First-principles data

Compound, Space group, System, Theory, Remark, Result, measured
Sr2PdCuAs2, P-6m2, "Ba substituting for Sr, 1 in 8", OFR2, doubtful, density of states within about 0.4 eV of the Fermi level 0.283 states/eV per atom, -
Ag5Cu4, No. 69, "(010) facet, slab thickness = 6.1 Å", PET-MAD-S 1.6 (machine-learned potential), -, surface energy 1.23 J/m², -
Mg2Cd3S4Se, R3m, "(11-20) surface, 4.1 Å film", hybrid DFT (HSE06), -, calculated smallest direct gap 3.254 eV, -
Zr2Sn, Pnma, "(001) surface, 9.1 Å film", hybrid DFT (HSE06), -, calculated band gap 0.00 eV, -
Y4CN, Imma, -, DFT (PBEsol), -, formation energy -0.77 eV per atom, -
NbFeNi2, I4/mmm, "(100) surface, 3.6 Å film", DFT (PBEsol), -, surface energy 2.74 J/m², -
BaSrMgPd, No. 160, "neutral hydrogen at an interstitial site, 28 atoms per supercell", hybrid DFT (HSE06), -, density of states within about 0.4 eV of the Fermi level 0.593 states/eV per atom, -
RbAuCdS2, Pcca, "(001) surface, 3.5 Å film", DFT (r2SCAN), -, calculated band gap 2.03 eV, bulk RbAuCdS2 (orthorhombic): band gap = 2.81 eV
Rh3Pt, No. 221, -, r²SCAN+SOC, -, density of states within about 0.4 eV of the Fermi level 1.403 states/eV per atom, -
TaPd5Al, No. 123, "zirconium on the tantalum site, on 1 of 4 sublattice sites", DFT (PBEsol), -, density of states within about 0.4 eV of the Fermi level 0.228 states/eV per atom, -
HfWSi, No. 62, "gold on the hafnium site, on 1 of 8 sublattice sites", DFT (PBEsol), -, density of states within about 0.4 eV of the Fermi level 0.366 states/eV per atom, -
ScTi4Ir5, P4/mmm, -, DFT (PBEsol), -, density of states within about 0.2 eV of the Fermi level 0.824 states/eV per atom, -
Hf4ZnN2S, No. 187, "neutral nitrogen interstitial, 32-atom supercell, referenced to the pure elements", PET-OMAD-S (machine-learned potential), -, formation energy -0.98 eV, -
MgScRhPt, No. 216, -, PET-MAD-S 1.6 (machine-learned potential), -, lowest optical phonon at the zone centre (negative if imaginary) 131.4 cm⁻¹, -
AgAs2, P21/c, -, DFT (PBEsol), -, transverse speed of sound in a polycrystal 1.824 km/s; elastic Debye temperature 217.2 K, -
SnN2, No. 205, "(001) facet, slab thickness = 7.6 Å", HSE12s, doubtful: it includes the strain energy of another functional's geometry, surface energy 1.73 J/m², -
RbNbOBr4, C2, "Sr substituting for Rb, 1 in 4", HSE06+D3(BJ), -, calculated widest gap near the Fermi level 1.955 eV; calculated gap between filled and empty levels 0.034 eV; net spin moment of the cell 1 μB; largest spin moment on one atom 0.226 μB, -
Cs2NaMnH6, P-3m1, -, PBEsol+SOC, -, "largest spin moment on one atom 2.079 μB; largest orbital moment on one atom, in size 0.013 μB", -
Nb2Ru6B, Fm-3m, "(111) surface, 9.1 Å film", DFT (PBEsol), -, work function 5.10 eV, -
NbMnAs, No. 189, "(10-10) facet, slab thickness = 16.7 Å", DFT (r2SCAN), not the ground state; doubtful, work function 4.06 eV, -
Cu2SiSe3, Imm2, "(100) surface, 11.7 Å film", DFT (r2SCAN), -, ionization potential 5.19 eV, -
trigonal BiF3, -, "(0001) facet, slab thickness = 7.2 Å", HISS, -, calculated smallest direct gap 6.914 eV, -
Pt4In7Fe, No. 227, large pair separation, PBEsol+DMFT, -, largest lasting moment of a d shell in the paramagnet 2.874 μB; largest instantaneous moment of a d shell 2.971 μB, -
ZrMoSi, No. 62, "(100) facet, slab thickness = 6.9 Å", HISS, -, density of states within about 0.2 eV of the Fermi level 0.455 states/eV per atom, -
Ce2Fe12Co5, R-3m, "neutral Fe vacancy (9-fold site), 38-atom cell", DFT (PBEsol), doubtful, mean outward shift of the defect site's first shell of neighbours -0.012 Å; largest shift of a host atom 0.125 Å, -
Ru2Ir2CuAl3, No. 166, "(11-20) facet, slab thickness = 10.5 Å", hybrid DFT (HSE06), -, calculated band gap 0.00 eV, -
Cs4IrO4, No. 12, -, r²SCAN-L, -, largest spin moment on one atom 1.560 μB, -
HfRh4NiZn2, No. 123, "neutral nickel on the hafnium site, 32 atoms per supercell", DFT (r2SCAN), -, mean outward shift of the defect site's first shell of neighbours -0.070 Å; largest shift of a host atom 0.070 Å, -
ScZn2SbO6, No. 146, "neutral antimony on the scandium site, 40-atom supercell, referenced to the pure elements", r²SCAN+D3(BJ)-ATM, -, formation energy 7.93 eV, -
Ti3FeIr2, No. 123, "(101) facet, slab thickness = 11.2 Å", BLYP, doubtful: it includes the strain energy of another functional's geometry, surface energy 2.09 J/m², -
GaAlNSb, No. 9, "(010) facet, slab thickness = 11.2 Å", HISS+SOC, -, electron affinity 3.45 eV, -
SrNi2Ga2, -, "(001)-cut slab, ~9 Å thick, indexed on the ordered crystal's axes, outermost Ni replaced by Rh", hybrid DFT (HSE06), -, calculated band gap 0.00 eV, -